GGA-PBE predicts that PtNiSi2 (010) in Pmc21 (5.9 Å thick film) has an average nearest-neighbor distance of 2.325 angstrom, a film thickness t from the outermost nuclear positions of 4.609 angstrom and a shortest nearest-neighbor distance of 2.300 angstrom. GGA-PBE predicts that a (10-10)-oriented surface of zincite (ZnO) (5.7 Å thick film) has an average nearest-neighbor distance of 1.893 angstrom, a film thickness t from the outermost nuclear positions of 3.828 angstrom and a shortest nearest-neighbor distance of 1.871 angstrom. GGA-PBE predicts that In2SeS (100) in Pmn21 (4.1 Å thick film) has an average nearest-neighbor distance of 2.556 angstrom, a film thickness t from the outermost nuclear positions of 3.216 angstrom and a shortest nearest-neighbor distance of 2.487 angstrom. GGA-PBEsol gives monoclinic HfO2 (001) (7.8 Å thick film) an average nearest-neighbor distance of 1.994 angstrom, a film thickness t from the outermost nuclear positions of 7.192 angstrom and a shortest nearest-neighbor distance of 1.973 angstrom. GGA-PBEsol predicts that C49 TiSi2 (001) (3.6 Å thick film) has an average nearest-neighbor distance of 2.440 angstrom, a film thickness t from the outermost nuclear positions of 1.972 angstrom and a shortest nearest-neighbor distance of 2.360 angstrom. GGA-PBEsol predicts that a (11-20) film of LiPd (about 10 Å thick, with Zn for the outermost Li) has an average nearest-neighbor distance of 2.581 angstrom, a geometric thickness (center to center of the outermost atoms) of 8.236 angstrom and a separation between a replacement atom and the closest atom in the rest of the thin film of 2.579 angstrom. GGA-PBEsol predicts that NiAg3 (111) in Pm-3m (11.3 Å thick film) has an average nearest-neighbor distance of 2.714 angstrom, a film thickness t from the outermost nuclear positions of 9.092 angstrom and a shortest nearest-neighbor distance of 2.654 angstrom. GGA-PBEsol gives TaMoN2 (10-10) in P-3m1 (9.9 Å thick film) an average nearest-neighbor distance of 2.129 angstrom, a film thickness t from the outermost nuclear positions of 8.708 angstrom and a shortest nearest-neighbor distance of 2.087 angstrom. GGA-PBEsol predicts that hexagonal ZnTe (10-10) in P63mc (11.1 Å thick film) has an average nearest-neighbor distance of 2.576 angstrom, a film thickness t from the outermost nuclear positions of 9.100 angstrom and a shortest nearest-neighbor distance of 2.512 angstrom. GGA-PBEsol gives NiAs-type SnCu (10-10) (7.1 Å thick film) an average nearest-neighbor distance of 2.530 angstrom, a film thickness t from the outermost nuclear positions of 5.358 angstrom and a shortest nearest-neighbor distance of 2.463 angstrom. GGA-PBEsol predicts that PdSe (11-20) in P63/mmc (5.7 Å thick film) has an average nearest-neighbor distance of 2.508 angstrom, a film thickness t from the outermost nuclear positions of 3.719 angstrom and a shortest nearest-neighbor distance of 2.505 angstrom. GGA-PBEsol gives orthorhombic SrHfO3 (001) in Pnma (5.7 Å thick film) an average nearest-neighbor distance of 2.061 angstrom, a film thickness t from the outermost nuclear positions of 4.699 angstrom and a shortest nearest-neighbor distance of 1.925 angstrom. GGA-PBEsol gives BaSiN2 (001) in Cmce (7.6 Å thick film) an average nearest-neighbor distance of 1.938 angstrom, a film thickness t from the outermost nuclear positions of 6.320 angstrom and a shortest nearest-neighbor distance of 1.649 angstrom. PBE+D3(BJ) gives a two-dimensional (2D) nanosheet of NbMo2S6 in Cm (1-layer-thick film) an average nearest-neighbor distance of 2.414 angstrom, a geometric thickness (center to center of the outermost atoms) of 3.110 angstrom and an a-axis lattice constant of 5.576 angstrom. GGA-PBEsol gives V2N3 (10-10) in P-3m1 (4.8 Å thick film) an average nearest-neighbor distance of 1.657 angstrom, a film thickness t from the outermost nuclear positions of 3.441 angstrom and a shortest nearest-neighbor distance of 1.269 angstrom. r²SCAN+D3(BJ) predicts that a sheet of W3S5Se in Cm (1 layer) has an average nearest-neighbor distance of 2.418 angstrom, a geometric thickness (center to center of the outermost atoms) of 3.301 angstrom, an a-axis lattice constant of 3.193 angstrom and a b of 16.58 angstrom. LDA gives the (110) surface of WMoSi4 in P4/mmm (6.8 Å film) an average nearest-neighbor distance of 2.526 angstrom, a film thickness t from the outermost nuclear positions of 4.580 angstrom and a shortest nearest-neighbor distance of 2.491 angstrom. GGA-PBE gives the (11-20) surface of Cd2SSe in P3m1 (6.4 Å film) an average nearest-neighbor distance of 2.546 angstrom, a film thickness t from the outermost nuclear positions of 4.732 angstrom and a shortest nearest-neighbor distance of 2.481 angstrom. GGA-PBE gives orthorhombic Cd2SnO4 (010) (5.1 Å thick film) an average nearest-neighbor distance of 2.106 angstrom, a film thickness t from the outermost nuclear positions of 3.512 angstrom and a shortest nearest-neighbor distance of 2.073 angstrom. GGA-PBEsol gives Na3LiAgCl3Br2 (100) in Imm2 (6.0 Å thick film) an average nearest-neighbor distance of 2.662 angstrom, a film thickness t from the outermost nuclear positions of 4.226 angstrom and a shortest nearest-neighbor distance of 2.406 angstrom. GGA-PBE gives CoNi2Si6 (11-20) in P-3m1 (3.8 Å thick film) an average nearest-neighbor distance of 2.307 angstrom, a film thickness t from the outermost nuclear positions of 2.102 angstrom and a shortest nearest-neighbor distance of 2.287 angstrom. GGA-PBEsol gives InGaAs2 (010) in Cm (10.4 Å thick film) an average nearest-neighbor distance of 2.500 angstrom, a film thickness t from the outermost nuclear positions of 8.960 angstrom and a shortest nearest-neighbor distance of 2.434 angstrom. r²SCAN gives the (111) surface of Ru2P in Fm-3m (15.8 Å film) an average nearest-neighbor distance of 2.375 angstrom, a film thickness t from the outermost nuclear positions of 14.15 angstrom and a shortest nearest-neighbor distance of 2.366 angstrom. GGA-PBEsol predicts that PtNiGe2 (100) in Pmn21 (5.4 Å thick film) has an average nearest-neighbor distance of 2.372 angstrom, a film thickness t from the outermost nuclear positions of 3.566 angstrom and a shortest nearest-neighbor distance of 2.301 angstrom. r²SCAN predicts that TlTaS3 (010) in Pnma (6.9 Å thick film) has an average nearest-neighbor distance of 2.411 angstrom, a film thickness t from the outermost nuclear positions of 6.471 angstrom and a shortest nearest-neighbor distance of 2.218 angstrom. GGA-PBE gives the (110) surface of SnSiO4 in C2221 (10.5 Å film) an average nearest-neighbor distance of 1.702 angstrom, a film thickness t from the outermost nuclear positions of 8.025 angstrom and a shortest nearest-neighbor distance of 1.609 angstrom. GGA-PBE predicts that MgCdS2 (11-20) in P3m1 (4.1 Å thick film) has an average nearest-neighbor distance of 2.409 angstrom, a film thickness t from the outermost nuclear positions of 2.489 angstrom and a shortest nearest-neighbor distance of 2.380 angstrom. GGA-PBE gives In2GaAlP4 (11-20) in P3m1 (6.1 Å thick film) an average nearest-neighbor distance of 2.425 angstrom, a film thickness t from the outermost nuclear positions of 4.695 angstrom and a shortest nearest-neighbor distance of 2.317 angstrom. GGA-PBEsol gives KFe2As2 (101) in I4/mmm (7.1 Å thick film) an average nearest-neighbor distance of 2.499 angstrom, a film thickness t from the outermost nuclear positions of 6.146 angstrom and a shortest nearest-neighbor distance of 2.277 angstrom. PBE+D3(BJ) predicts that a sheet of ZrSnTe4 in P2/m (1 layer) has an average nearest-neighbor distance of 2.904 angstrom, a geometric thickness (center to center of the outermost atoms) of 3.601 angstrom, an a-axis lattice constant of 3.920 angstrom and a b of 7.133 angstrom. GGA-PBEsol gives β-Si3N4 (0001) (4.4 Å thick film) an average nearest-neighbor distance of 1.669 angstrom, a film thickness t from the outermost nuclear positions of 3.615 angstrom and a shortest nearest-neighbor distance of 1.612 angstrom. GGA-PBEsol predicts that Cd3SeTe2 (100) in Imm2 (4.5 Å thick film) has an average nearest-neighbor distance of 2.627 angstrom, a film thickness t from the outermost nuclear positions of 2.936 angstrom and a shortest nearest-neighbor distance of 2.560 angstrom.